Q: What does r²SCAN give for NiRu (P4/mmm) (on the lattice of NiPt) (remark: without LO-TO splitting)?
A: The highest-frequency Γ mode without LO–TO splitting is 183 cm-1.